* amorphous InGaZnO4 with a low mass density of 5.53 g cm⁻³, In atom (bonded to 6 O; 3.49 Å from the defect) at interstitial H (charge -1; as H on metal; nearest metals Zn at 1.6 Å, Ga at 2.0 Å, Zn at 3.0 Å, Zn at 3.1 Å and In at 3.2 Å): DFT-r2SCAN (remark: not checked against measurements; a learned potential made the glass; usually not the lowest form at this charge; without the cell's charged background, about 0.2 eV higher per unit of positive charge; with the core hole its sign may differ) initial-state ΔBE(In 1s) vs. the In mean in the defect-free film -0.12 eV, In 1s BE shift (initial state only, same atom, defective minus pristine) -0.02 eV